compound & space group & method & bulk modulus B [GPa] \\
\hline
Fe2AsPSe2 & P21 & MACE-MPA-0 (machine-learned potential) & 136 \\